First-principles data

formula & symmetry & theory & result \\
\hline
YPd$_{6}$Cu & P4/mmm & r2SCAN meta-GGA & average net Bader charge per Y atom 1.74 e; average net Bader charge per Pd atom -0.34 e; average net Bader charge per Cu atom 0.31 e \\
Sc6RhBi2 & P-62m & r2SCAN meta-GGA & average net Bader charge per Sc atom 1.31 e; average net Bader charge per Rh atom -3.61 e; average net Bader charge per Bi atom -2.12 e \\
Sc$_{2}$Cu$_{2}$Zn & Immm & r2SCAN meta-GGA & volume per atom 16.7 Å³/atom \\
CrNiB$_{3}$ & Cmcm & r2SCAN meta-GGA & stiffness coefficient c$_{11}$ 413 GPa; stiffness coefficient c$_{12}$ 114 GPa; stiffness coefficient c$_{13}$ 139 GPa; stiffness coefficient c$_{22}$ 580 GPa; stiffness coefficient c$_{23}$ 135 GPa; stiffness coefficient c$_{33}$ 559 GPa \\
C$_{7}$H$_{7}$NO$_{6}$Zn & C2/c & r2SCAN+rVV10 & average net Bader charge per N atom -1.32 e; average net Bader charge per H atom 0.43 e; average net Bader charge per Zn atom 1.40 e; average net Bader charge per C atom 0.64 e; average net Bader charge per O atom -1.26 e \\
Ba$_{8}$Pt$_{2}$AuIn & P2/m & r2SCAN meta-GGA & In 5s orbital occupancy per atom 1.8; occupied In 5s band centre relative to E$_{F}$ -5.14 eV; In 5p orbital occupancy per atom 3.2; occupied In 5p band centre relative to E$_{F}$ -0.86 eV \\
AlLaGeO5 & No. 15 & r2SCAN + SOC & magnitude of the valence-band spin splitting 0.00 meV; coefficient α of the SOC-induced valence-band spin splitting 0.00 eV Å; SOC-induced conduction-band spin splitting 0.00 meV; spin-splitting coefficient α$_{CB}$ 0.00 eV Å \\
Ba$_{2}$SrRe$_{2}$N$_{6}$ & C2/m & r2SCAN meta-GGA & volume per atom 19.4 Å³/atom \\